I-42d AgAlSe2(101) on F-43m NbFeSb(110) by r2SCAN+rVV10 → interfacial work of separation 1.49 J/m^2, d_min (film–substrate) 2.42 Å, interface dipole Δ 0.49 eV
MgF₂(110) covered by Ga(010) by r2SCAN+rVV10 (remark: this method failed a lab check: a work of adhesion's change between two substrates) → interfacial work of separation 0.40 J/m^2, min(W_sep, 2γ_metal) 0.40 J/m^2, θ_c 134 deg
Er₃Si₅ in contact with Ga₂AsP(001) by r2SCAN with HSE06 band edges (remark: this method failed a lab check: a barrier's change between two contacts on one III–V crystal; this method failed a lab check: a barrier's change between two nitrides or other such compounds on Si or Ge; 4f levels left out) → φ_Bn 0.67 eV, φ_Bp 1.14 eV
Pd5In3 on 4H-SiC(0001) by r2SCAN with HSE06 band edges (remark: this method failed its lab check) → φ_Bn 1.59 eV, φ_Bp 1.54 eV
Au3Cu on GaN(000-1) by r²SCAN → specific interface energy γ_i 1.32 J/m^2
DyCl₃(010) [Cmcm] covered by Ge₂Sb₂Te₅(0001) [P3̄m1] by r2SCAN+rVV10 → interfacial work of separation 0.20 J/m^2, d_min (film–substrate) 3.74 Å, interface dipole Δ 0.07 eV
VNi3 on ZnTe(001) by r2SCAN with HSE06 band edges (remark: this method failed its lab check) → φ_Bn 1.32 eV, φ_Bp 0.64 eV
AlGaN₂(010) [Pmc2₁] [wurtzite (10-10)] covered by MnS(100) [Fm3̄m] by r2SCAN+rVV10 → interfacial work of separation 1.07 J/m^2, d_min (film–substrate) 2.10 Å, interface dipole Δ 0.01 eV
P6/mmm TaB2(10-11) on I41/amd TbVO4(110) by r2SCAN+rVV10 (remark: this method failed a lab check: work of separation) → interfacial work of separation 1.15 J/m^2
KTaO₃(110) [Pm3̄m] covered by TiSi₂(111) [Fddd] by r2SCAN+rVV10 → d_min (film–substrate) 1.68 Å, interface dipole Δ 0.63 eV
Ag₃Sn(100) [Pmmn] on a MgGeP₂(110) [I4̄2d] substrate by r2SCAN+rVV10 with HSE06 band edges (remark: this method failed a lab check: a barrier's change between two metals on one substrate) → φ_Bn 0.94 eV, φ_Bp 1.14 eV
Ti₃AlC₂ in contact with ZnSe(110) by r²SCAN → specific interface energy γ_i -1.10 J/m^2
P63/mmc Mg(10-10) on Pnnm InS(101) by r2SCAN+rVV10 (remark: this method failed a lab check: work of separation) → interfacial work of separation 1.18 J/m^2
NdCuS₂(001) [P2₁/c]/Li₂Te(110) [Fm3̄m] heterojunction by r2SCAN+rVV10 with HSE06 band edges (remark: 4f levels left out) → VBM of the film relative to the substrate 0.25 eV, CBM of the film relative to the substrate -0.60 eV
V-terminated SrVO₃(001) covered by Cu₃Au(111) by r2SCAN+rVV10 → interfacial work of separation 1.13 J/m^2, min(W_sep, 2γ_metal) 1.13 J/m^2, θ_c 108 deg, film–substrate separation 2.24 Å
Ta(110) [Im3̄m] on a CuGaS₂(101) [I4̄2d] substrate by r2SCAN+rVV10 with HSE06 band edges (remark: this method failed a lab check: a barrier's change between two metals on one substrate) → φ_Bn 1.14 eV, φ_Bp 1.05 eV